DFT results

Au_4/θ-TaN(0001) with 1 ML NH occupying the next N sites, before reaction with the surface by RPBE (remark: the same calculation in r2SCAN+rVV10 missed its lab check; a larger cell may hold a lower, longer shape; an idealized termination) -> energy of the heaped or upright form less the flat-lying form -0.18 eV
2H-MoSe$_{2}$, $\mathrm{Na_{Mo}}$ center by r2SCAN+rVV10 with HSE06 band edges (remark: a further charge may be stable; a charge may not be stable) -> highest stable charge 1 e